Calculated properties

* Sn (space group Pm-3m): LDA+SOC (remark: doubtful) near-Fermi-level density of states (DOS, window half-width ≈ 0.2 eV) 0.555 states/eV per atom, average Fermi velocity 13.31 10⁵ m/s
* orthorhombic Ca2OCl2 (space group #65): r²SCAN crystal density 2.666 g cm⁻³, avg. NN distance rNN 2.559 Å, length of lattice vector a 5.103 Å, cell length b 12.37 Å, cell length c 3.298 Å, mean distance d_avg of the 2 nearest atoms from the Ca site 2.264 Å
* orthorhombic Cs2MnFeS4 (space group #44), -3% biaxial strain in (001), no Poisson relaxation: GGA-PBE (remark: not the ground state) magnetization M 0.5 μB per atom
* trigonal ordered Cd0.5Zn0.5Se (space group #156): GGA-PBEsol length of lattice vector a 4.126 Å, cell length c 6.838 Å, crystal density 5.530 g cm⁻³, avg. NN distance rNN 2.492 Å
* trigonal ordered AlSe0.75S0.25 (space group #156), uniaxial [11-20] strain of +1%, laterally clamped: HSE calculated band gap 1.7 eV
* trigonal ZrWMo4N6 (space group #156): GGA-PBEsol atomic volume 10 Å^3/atom
* tetragonal Cu2TlSe2 (space group #139), (100) plane strained biaxially by +2.4%: PET-MAD-S 1.6 (machine-learned potential) strain-induced change in total energy 4.612 meV per atom, mean biaxial stress (tension positive) 1.428 GPa
* monoclinic Pb6S3SeTe2 (space group #10), (001) plane strained biaxially by +3%: GGA-PBE length of lattice vector a 7.874 Å, cell length b 4.544 Å, cell length c 10.47 Å, crystal density 7.419 g cm⁻³, avg. NN distance rNN 3.091 Å, shortest S–neighbor distance in the first coordination shell 3.015 Å
* tetragonal Cs5Co2FeO6 (space group #122): PBE+U atomic volume 24 Å^3/atom
* trigonal Pt3In5Al (space group #156): PW91 near-Fermi-level density of states (DOS, window half-width ≈ 0.2 eV) 0.375 states/eV per atom
* tetragonal ordered In0.5Ga0.5N (space group #115): GGA-PBE C44 98.38 GPa
* hexagonal TiMn2 (space group #194), +2% biaxial strain in (0001), no Poisson relaxation: GGA-PBEsol near-Fermi-level density of states (DOS, window half-width ≈ 0.4 eV) 1.352 states/eV per atom, mean biaxial stress (tension positive) 9.833 GPa